Simulation summary

- diffusion of the Ni vacancy along the coincidence interface of Si-terminated NiSi2(111) with Ta-terminated WC-type TaN(0001), 7:12 supercell match, relative rotation 10.9°, with the strain (-1% and -1%) applied to TaN: r2SCAN (remark: this method missed its lab check; an idealized interface) point-defect segregation energy from bulk NiSi2 (negative if exothermic) -0.58 eV
- diffusion of the pair of substitutional As and a vacancy on Si sites along the Σ5 (310)[001] symmetric tilt grain boundary in fluorite NiSi2: RPBE (remark: not checked against measurements) point-defect segregation energy from bulk NiSi2 (negative if exothermic) -0.42 eV
- diffusion of the interstitial O along the coincidence interface of Si-terminated NiSi2(111) with Ti-terminated TiN(111), 7:12 supercell match, relative rotation 10.9°, with the strain (-2.8% and -2.8%) applied to TiN: r2SCAN (remark: this method missed its lab check; an idealized interface) point-defect segregation energy from bulk NiSi2 (negative if exothermic) -2.01 eV